Simulation summary

With GGA-PBEsol, we obtain for tetragonal Ga3Ti5(101) (I4/mcm) (11.1 Å thick) an electronic density of states near the Fermi level (within about 0.2 eV) of 1.177 states/eV per atom, a spin polarization near the Fermi level of -7.80 % and a largest local magnetic moment (spin contribution) of 0.596 μB.
Calculations on platinum replacing silver (Pt_Ag) (next to 12 Ag) in cubic Ag7Au (Fm-3m) (site fraction 1/28) with r2SCAN+SOC yield an electronic density of states near the Fermi level (within about 0.4 eV) of 0.255 states/eV per atom.
With GGA-PBEsol, we obtain for the (100) surface of Hf2IrSi2 (P4/mbm) (12.4 Å film) an E_surf of 2.29 J m⁻².
With PET-OMAD-S (machine-learned potential), we obtain for tetragonal SSb4Sc4Se3 (I4mm) an average volume per atom of 22.0 Å³ per atom.
Calculations on BaFeCoP2 (I-4m2) with PET-OMat-S (machine-learned potential) yield a lowest zone-center optical phonon frequency (negative if imaginary) of 101.1 cm^-1.
Calculations on the (11-20) surface of Ni3Si4 (R-3m) (5.4 Å film) with SevenNet-l3i5 (machine-learned potential) yield an E_surf of 1.46 J m⁻².
Calculations on monoclinic Mo8TaW2 (C2/m) with optPBE-vdW (remark: doubtful: it includes the strain energy of another functional's geometry) yield an enthalpy of formation of -0.05 eV/atom.
With PET-OMat-S (machine-learned potential), we obtain for MnPdAl2 (P4/mmm) a bulk modulus of 143 GPa.